Computed values

With HSE06 on r2SCAN geometries, we obtain for an O atom (bonded to 1 In and 2 Ga; 3.87 Å from the defect) at interstitial H (charge -1; as a hydroxyl; nearest metals Ga at 2.4 Å, Ga at 2.6 Å, Zn at 2.9 Å, In at 2.9 Å and Zn at 3.0 Å) in InGaZnO4 in the amorphous phase (remark: such values missed their lab check; a learned potential made the glass; it may ionize in a larger cell; metals trap two of the electrons, and in HSE06 such forms are almost never as stable as charge +1; includes a lasting rearrangement of the glass) a C_Q (e²qQ/h) of ¹⁷O of 5.52 MHz.